DFT results

Formula, Case, Theory, Remark, Calculated band gap [eV]
molybdenum trisulfide, "2D form, -0.75% uniaxial strain along the shortest lattice vector", DFT-PBE, "doubtful: the cells may differ in a second way, such as a distortion that only some of them made, so their differences needn't come from the stated change", 1.17